First-principles data

| Crystal | Case | Functional | Remark | Log10 of an upper bound on the rate constant in cm³ molecule⁻¹ s⁻¹ (100 °C, high-pressure limit) | Log10 of an upper bound on the rate constant in cm³ molecule⁻¹ s⁻¹ (200 °C, high-pressure limit) | Log10 of an upper bound on the rate constant in cm³ molecule⁻¹ s⁻¹ (300 °C, high-pressure limit) | Log10 of an upper bound on the rate constant in cm³ molecule⁻¹ s⁻¹ (400 °C, high-pressure limit) |
|---|---|---|---|---|---|---|---|
| gas-phase ligand exchange Cu(iPr-amd) + BCl3 → CuCl + BCl2N(C(CH3)(NCH(CH3)2))(CH(CH3)2) | iPr-amd: N,N'-diisopropylacetamidinate | collision theory for hard spheres 5 Å across | not checked against measurements; no saddle was found, and the real rate may be far lower; the pair may be trapped as a complex | -9.6 | -9.5 | -9.5 | -9.5 |
| metathesis reaction ZrF4 + GeH4 → ZrHF3 + GeH3F in the gas phase | - | collision-limit rate theory on r2SCAN-D4//ωB97X-D3(BJ) | not checked against measurements; no saddle was found, and the real rate may be far lower | -32.5 | -27.3 | -23.9 | -21.5 |
| gas-phase ligand exchange MoHCp(CO)3 + Al(CH3)3 → MoH(CH3)(CO)3 + Al(CH3)2Cp | - | collision-limit rate theory on PW6B95-D3(BJ)//ωB97X-D3(BJ) | not checked against measurements; no saddle was found, and the real rate may be far lower | -42.6 | -35.2 | -30.4 | -26.9 |
| silylation channel of the gas-phase YCl3 + SiH2Cl2 reaction leading to Y(SiHCl2)Cl2 + HCl | - | collision-limit rate theory on PW6B95-D3(BJ)//ωB97X-D3(BJ) | not checked against measurements; no saddle was found, and the real rate may be far lower; a species has a lower isomer; an atom bridges the metal and another atom in the product | -30.6 | -26.2 | -23.3 | -21.2 |
| the gas-phase ligand exchange ScBr3 + Al(C2H5)3 → Sc(C2H5)Br2 + Al(C2H5)2Br | - | collision-limit rate theory on PBE0-D3(BJ)//ωB97X-D3(BJ) | not checked against measurements; no saddle was found, and the real rate may be far lower; the pair may be trapped as a complex | -11.3 | -10.7 | -10.3 | -10.1 |
| protolytic elimination of HCl from Mo(CH3O)2Cl2 + CH3OH to form Mo(CH3O)3Cl in the gas phase | - | collision-limit rate theory on ωB97M-V//ωB97X-D3(BJ) | this method missed its lab check on rates; no saddle was found, and the real rate may be far lower | -13.8 | -13.1 | -12.7 | -12.4 |
| the gas-phase protolysis CoCl2 + H2O2 → Co(OOH)Cl + HCl | - | collision-limit rate theory on PW6B95-D3(BJ)//ωB97X-D3(BJ) | the same calculation in ωB97M-V missed its lab check on rates; no saddle was found, and the real rate may be far lower | -15.9 | -14.4 | -13.3 | -12.6 |